DFT results

Within HISS, a rhombohedral CdCN2(10-10) slab in R-3m (t_film = 5.1 Å) is found to have a conduction band minimum below the vacuum level of 4.56 eV.